Computed values

Calculations on LiCdZnF6 [P42nm] with HSE06 yield a sizes of the largest moments within atomic spheres (Zn) of 0.21 μB and a sizes of the largest moments within atomic spheres (F) of 0.18 μB.

Calculations on Zr2Ru3Sb2 [R3m, No. 160] with r2SCAN yield an electrons per atom (filled shells, Sb 5p) of 3.4 and a band centre from the valence band top (filled shells, Sb 5p) of -4.33 eV.

When Ce2Zr2O7 (Fd-3m) is measured, the density is 6.18 g/cm³ (pyrochlore). With r²SCAN+U, we obtain for Ce2Zr2O7 [Fd-3m, No. 227] a shear modulus of 81.1 GPa, a Young's modulus of 210 GPa, a Poisson ratio of 0.29, a density of 6.14 g/cm³, a hydrostatic bulk modulus of 170 GPa and a universal anisotropy index of 0.01.

With r2SCAN, we obtain for V6PtGa [Amm2, No. 38] a states at the Fermi level per eV per atom of its element (V 3d) of 0.87, a states at the Fermi level per eV per atom of its element (Pt 5d) of 0.51, a states at the Fermi level per eV per atom of its element (Ga 4s) of 0.025 and a states at the Fermi level per eV per atom of its element (Ga 4p) of 0.18.

With r²SCAN+rVV10, we obtain for MnSnS4 [P2/m, No. 10] an elastic constant (C11) of 148 GPa, an elastic constant (C12) of 32.8 GPa, an elastic constant (C13) of 13.7 GPa, an elastic constant (C22) of 143 GPa, an elastic constant (C23) of 13.3 GPa and an elastic constant (C33) of 29.4 GPa.

Calculations on Ti3V2Zn [P4/mmm] with r2SCAN yield a mean Bader charge (Ti) of 0.87 e, a mean Bader charge (V) of -0.70 e and a mean Bader charge (Zn) of -1.19 e.

With r2SCAN, we obtain for LaIrAl2 [Cmcm, No. 63] a states at the Fermi level of 0.72 per eV per atom.

Calculations on YPtAsO [P4/nmm, No. 129] with r2SCAN yield a wavelength (dip in reflectance) of 620 nm and a reflectance (dip in reflectance) of 15 %.